NiMgSi3 (space group #12), Fe replacing Ni (FeNi), 1 in 10
functional: r2SCAN
substitutional energy: 0.8 eV

Pt2Pd4B (space group Fddd), In substituting for Pd, 1 in 16
functional: PBEsol
substitutional energy: -1.1 eV

CuAuCa2 (space group #123), Ag replacing Cu (AgCu), 1 in 8
functional: r2SCAN+SOC
remark: doubtful: it includes the strain energy of another functional's geometry
substitutional energy: -0.6 eV

B11 AuTi, Sc replacing Au (ScAu), 1 in 16
functional: LDA
remark: doubtful: it includes the strain energy of another functional's geometry
substitutional energy: 1.0 eV

V2MgO4 (space group #160), Au replacing Mg (Au_Mg) (4-fold site), 1 in 4
functional: HSE06
substitutional energy: 7.3 eV

LiNiPO4 (lithium nickel phosphate) (space group #63), Sb replacing P (SbP), 1 in 6
functional: mBEEF
remark: doubtful: it includes the strain energy of another functional's geometry
substitutional energy: 5.5 eV

Al6PAs5 (space group #21), Sb replacing As (SbAs) (site 1 of 3), 1 in 10
functional: PET-OMat-S (machine-learned potential)
substitutional energy: 0.9 eV

AlCu11 (space group #189), Au replacing Cu (AuCu) (site 4 of 4), 1 in 33
functional: r2SCAN+SOC
remark: doubtful: it includes the strain energy of another functional's geometry
substitutional energy: -0.1 eV

Al3Ta5 (space group #65), In replacing Al (InAl) (next to 4 Al and 8 Ta), 1 in 12
functional: LDA
remark: doubtful: it includes the strain energy of another functional's geometry
substitutional energy: 0.9 eV

Nb3MoAl2C2 (space group P3m1), Cr substituting for Nb (site 1 of 3), 1 in 12
functional: WC
remark: doubtful: it includes the strain energy of another functional's geometry
substitutional energy: 1.2 eV

GaCo4Y2Ge3 (space group #21), Sn replacing Ge (SnGe) (4-fold site), 1 in 9
functional: HSE06
substitutional energy: 0.7 eV

B2 rhodium aluminide (space group #221), Sb replacing Al (SbAl), 1 in 16
functional: optB88-vdW
remark: doubtful: it includes the strain energy of another functional's geometry
substitutional energy: 3.4 eV

GaInAs2 (space group #25), Bi replacing As (BiAs) (next to 3 Ga and 1 In), 1 in 12
functional: r2SCAN
substitutional energy: 1.0 eV

NiPdSr2As4 (space group #6), Cu replacing Pd (CuPd), 1 in 4
functional: PBEsol
substitutional energy: 0.8 eV

HfSTe (space group #11), Br replacing S (BrS), 1 in 8
functional: r2SCAN+D3(BJ)
substitutional energy: 0.6 eV

VBa2S4 (space group #11), Nb replacing vanadium (Nb_V), 1 in 4
functional: PBEsol
substitutional energy: 0.1 eV

TiSn2O4 (space group #135), Pt replacing Sn (PtSn), 1 in 8
functional: PBEsol
substitutional energy: 4.4 eV

Zn8SSe7 (space group #156), P replacing Se (PSe) (site 3 of 7), 1 in 21
functional: LDA
remark: doubtful: it includes the strain energy of another functional's geometry
substitutional energy: 1.8 eV

fluorite-type Sn2Pt, W replacing Pt (WPt), 1 in 8
functional: r2SCAN
remark: doubtful
substitutional energy: 3.3 eV

Cd2Mg2Se3Te (space group #5), Cl replacing Se (ClSe) (site 2 of 2), 1 in 12
functional: HSE06
remark: doubtful: it includes the strain energy of another functional's geometry
substitutional energy: 1.0 eV

Sn2Pb5S5Se2 (space group #8), Bi replacing Pb (BiPb) (site 1 of 5), 1 in 15
functional: r2SCAN
substitutional energy: 1.3 eV

Ca2Zn3Al (space group P63/mmc), Au substituting for Zn, 1 in 18
functional: rev-vdW-DF2
remark: doubtful: it includes the strain energy of another functional's geometry
substitutional energy: -1.0 eV

VTi3Zr2C6 (space group #123), Ta replacing Ti (Ta_Ti) (site 2 of 2), 1 in 12
functional: PBEsol
substitutional energy: -0.1 eV

Ga2Se2Te (space group #109), Cl replacing Se (ClSe), 1 in 12
functional: PBEsol
substitutional energy: 0.6 eV